DFT results

CaCdO2 in P4/mmm | GGA-PBEsol | density of electronic states g(E) within roughly 0.4 eV on either side of the Fermi level: 0.090 states/eV per atom
Mo2AsP in P-6m2, manganese on the molybdenum site, sublattice concentration 1/18 | r²SCAN | density of electronic states g(E) within roughly 0.4 eV on either side of the Fermi level: 0.426 states/eV per atom | spin polarization P close to the Fermi level: -6.53 % | total magnetic moment per cell: 2.839 Bohr magnetons | maximum spin magnetic moment on a single atom: 3.225 Bohr magnetons
Pt2CuAl2 in P4/mbm, iridium on the platinum site, sublattice concentration 1/12 | GGA-PBEsol | density of electronic states g(E) within roughly 0.4 eV on either side of the Fermi level: 0.241 states/eV per atom
Mg9LaRh3 in P-1 | r²SCAN+SOC | density of electronic states g(E) within roughly 0.4 eV on either side of the Fermi level: 0.618 states/eV per atom